We ran rev-vdW-DF2 on monoclinic CuAuO2 (space group P21/m) and found that its mass density is 9.133 g/cc, its mean nearest-neighbour distance is 1.946 angstrom, its a is 5.936 angstrom, its b-axis lattice constant is 2.961 angstrom, its cell parameter along the c axis is 12.22 angstrom and its β angle of the conventional unit cell is 97.86 deg.
When monoclinic Cu3AgCd2Si2Te8 (space group C2) is calculated with HSE, the mass density is 5.713 g/cc, the mean nearest-neighbour distance is 2.601 angstrom, the a is 8.780 angstrom, the b-axis lattice constant is 12.06 angstrom, the cell parameter along the c axis is 8.788 angstrom and the β angle of the conventional unit cell is 90.02 deg.